First-principles data

Within r2SCAN+rVV10, initially bare rutile SnO2(110), after replacing 7.0 O per nm² by S (1.29 nm² cell) (remark: from a provisional projection; sensitive to the slab's thickness) is found to have a mean ICOHP per S-Sn bond, added S with 3 Sn neighbors of -3.91 eV and a mean BO(S–Sn) by ICOBI, added S bonded to 3 Sn of 0.59.
Within harmonic transition-state theory on RPBE//rev-vdW-DF2, the reaction Ir(MeCp)(cod)* → Ir(cyclo[C(CH2)CHCHCHCH])(cod)* + H* on Ir(211) precovered with 7.7 O per nm² (1.82 nm² cell, cod: 1,5-cyclooctadiene) (remark: may be too fast, as any rise to the separated fragments isn't counted) is found to have a common logarithm of the reaction probability per surface collision from the gas phase at 300 °C, layer blocking not included of -30.2.
Within RPBE//rev-vdW-DF2, the reaction Al(hfac)Cl* → AlCl* + hfac* on Al/Cu-terminated η2-CuAl(001) (axes b < c < a) (hfac: hexafluoroacetylacetonate) (remark: the saddle has no imaginary mode on a rigid slab; the barrier may be too low, as DFT didn't follow the whole path) is found to have an activation energy from the adsorbed reactant of 1.43 eV.
Within r2SCAN ΔSCF on r2SCAN+rVV10 geometries, a surface Al atom (bonded to F and 3 N; 1.7 Å below the adsorbate-free surface's top heavy atom) beside intact adsorbed SiH4 on AlN(0001), with three F for every four top Al atoms (coverage 1.00 per nm²) (remark: its lab check passed, but had no case like this; the slab has an unscreened polarization field; a bond of the surface opens) is found to have a final-state term of ΔEB(Al 2p3/2) relative to the substrate peak of 0.42 eV.
Si DB with N_2O backbonding near the Si4O5N2/Si(001) interface (4.1 Å into the amorphous Si4O5N2 from interface 1, total charge 0, reaction: Si-H + HCl → Si-Cl + H2) was studied in r2SCAN (remark: one path at one site in one model; not checked against measurements), where its initial-state energy EIS referenced to the isolated neutral passivated dangling bond and HCl(g) equals 0.41 eV, its energy of the transition state with respect to a lone neutral passivated site and a free HCl molecule equals 1.04 eV, its final-state energy minus the summed energies of the separate neutral passivated site and gas-phase HCl molecule equals 0.40 eV and its reaction energy referenced to isolated reactants, with the products fully separated equals 0.41 eV.
an Cl-decorated N vacancy near the interface of Al0.25Ga0.75N grown pseudomorphically on GaN(0001) (1.6 Å deep in GaN, interface 1, Ga-face (0001) GaN/Al0.25Ga0.75N) was studied in r2SCAN (remark: one site in one model; not checked against measurements), where its ΔE_rxn for passivation at EF = (EC + EV)/2 of GaN (molecular Cl2 reservoir, negative = exothermic) equals -1.38 eV and its passivation energy using HCl, liberating 1/2 H2, negative when exothermic, with EF at gap centre of GaN equals -0.41 eV.
Within DD-PBE0 on HSE06 geometries, the Y-F pair (Y_Zr–F_O) in m-ZrO2 (charge -1, spin 1/2, on the O site with 3 Zr at a mean 2.09 Å, about C1 symmetry, nucleus: Zr with 7 O at 2.05 to 2.30 Å, 3.31 Å from the atom with the most spin) (remark: hardly checked against measurements for such a metal; much of the isotropic part may be the PAW potential's error; the isotropic part is numerically unsure by about 3 MHz; the orbital term is left out, and may be large; the isotropic part lacks core polarization) is found to have an a_iso(⁹¹Zr) of 13.4 MHz.
Within HSE06 on r2SCAN+rVV10 geometries, HfS2 in space group P-3m1 doped to 1.7×10²¹ cm⁻³ with V on the Hf sublattice (11.1% of sites) (neutral dopants periodically arranged in the layered bulk, cell fixed to the undoped r2SCAN+rVV10 one, spin-orbit interaction omitted) (remark: not checked against measurements) is found to have a calculated mean energy of the minority-spin V d level in the gap (above the valence band edge) of 1.76 eV, a calculated bottom of the minority-spin V d level in the gap (above the valence band edge) of 1.72 eV, a calculated top of the minority-spin V d level in the gap (above the valence band edge) of 1.80 eV, a filling of the minority-spin V d level in the gap of 0.0 % and a share on V of the minority-spin V d level in the gap of 54 %.